CaRhP (space group P2_13), (201) surface plane | DFT-r2SCAN | work function Φ: 3.86 eV